rhombohedral Li5H4F [#166] was studied in SCAN (remark: doubtful: it includes the strain energy of another functional's geometry), where its E_form equals -1.1 eV atom⁻¹.
Within PET-MAD-S 1.6 (machine-learned potential), orthorhombic AlB2PAs2 [#44] is found to have an E_form of -0.2 eV atom⁻¹.
Within r²SCAN, cubic Hf3Si [#221] is found to have an E_form of -0.3 eV atom⁻¹.
monoclinic Pb2CdSn3Se6 [#12] was studied in rSCAN (remark: doubtful: it includes the strain energy of another functional's geometry), where its E_form equals -0.5 eV atom⁻¹.
tetragonal Ca2RuN2 [#139] was studied in HSE (remark: doubtful: it includes the strain energy of another functional's geometry), where its E_form equals -0.6 eV atom⁻¹.
rhombohedral ZrMnCo3Cu [#160] was studied in r²SCAN (remark: doubtful), where its E_form equals -0.1 eV atom⁻¹.
hexagonal LuCuSn [#194] was studied in BEEF-vdW, where its E_form equals -0.4 eV atom⁻¹.
tetragonal SrAgAuGe2 [#119] was studied in AM05 (remark: doubtful: it includes the strain energy of another functional's geometry), where its E_form equals -0.4 eV atom⁻¹.
LiZnSH [R-3m] was studied in r2SCAN+D3(BJ)-ATM+SOC, where its E_form equals -0.8 eV atom⁻¹.
Within DFT-LDA, monoclinic InBiSb2Se2Te4 [#6] (remark: doubtful: it includes the strain energy of another functional's geometry) is found to have an E_form of -0.2 eV atom⁻¹.
cubic LiTaIrAl [#216] was studied in GGA-PBEsol, where its E_form equals -0.7 eV atom⁻¹.
Within DFT-LDA, tetragonal cuprous tetrachloroaluminate [#82] is found to have an E_form of -1.4 eV atom⁻¹.
Within AM05, orthorhombic TaNbAu3 [#63] (remark: doubtful: it includes the strain energy of another functional's geometry) is found to have an E_form of -0.1 eV atom⁻¹.
Within PET-MAD-S 1.6 (machine-learned potential), orthorhombic K2AuBr3Cl [#38] is found to have an E_form of -1.4 eV atom⁻¹.
trigonal HfPtTi2S8 [#156] was studied in rVV10, where its E_form equals -1.2 eV atom⁻¹.
hexagonal CsNaTe [#187] was studied in HSE, where its E_form equals -1.1 eV atom⁻¹.
hexagonal Ti2PdN [#194] was studied in r²SCAN, where its E_form equals -1.3 eV atom⁻¹.
trigonal SrLaAu2P2 [#164] was studied in GGA-PBEsol, where its E_form equals -1.0 eV atom⁻¹.
Within DFT-LDA, tetragonal scheelite bismuth vanadium tetraoxide is found to have an E_form of -2.3 eV atom⁻¹.
Within r²SCAN, SnPbGeCSi8 [P1] is found to have an E_form of 0.2 eV atom⁻¹.
monoclinic Mg3Zn3S2Se2Te2 [#5] was studied in mBEEF (remark: doubtful: it includes the strain energy of another functional's geometry), where its E_form equals -1.0 eV atom⁻¹.
Within DFT-LDA, monoclinic TiSnSe2Te2 [#12] (remark: doubtful: it includes the strain energy of another functional's geometry) is found to have an E_form of -0.5 eV atom⁻¹.
Within HSE, tetragonal Ca4SrO5 [#87] (remark: doubtful: it includes the strain energy of another functional's geometry) is found to have an E_form of -2.9 eV atom⁻¹.
Within r²SCAN, orthorhombic CdLaY [#63] is found to have an E_form of -0.3 eV atom⁻¹.
Within vdW-DF2, rhombohedral Si4As7N [#146] is found to have an E_form of 0.3 eV atom⁻¹.
ScIn2AlN4 [Amm2] was studied in r²SCAN, where its E_form equals -0.9 eV atom⁻¹.
rhombohedral RaAl2H6 [#160] was studied in PET-MAD-S 1.6 (machine-learned potential), where its E_form equals -0.1 eV atom⁻¹.
orthorhombic NiAuIn [#74] was studied in HSE, where its E_form equals -0.1 eV atom⁻¹.
Within MS2, orthorhombic Nb3Al5 [#65] is found to have an E_form of -0.3 eV atom⁻¹.
Within GGA-PBEsol, tetragonal CuAgZnSiS4 [#82] is found to have an E_form of -0.5 eV atom⁻¹.
Within MS1, tetragonal Sr2CdO2ClBr [#107] is found to have an E_form of -2.1 eV atom⁻¹.
Within r²SCAN, tetragonal RhCoP [#129] is found to have an E_form of -0.6 eV atom⁻¹.